First-principles data

| crystal | case | lab value | functional | theoretical energy band gap [eV] |
|---|---|---|---|---|
| NaCl-type caesium iodide | (001) slab, film thickness 11.7 Å | bulk CsI (Pm-3m): band gap 6.4 eV | r2SCAN+D4 | 4.53 |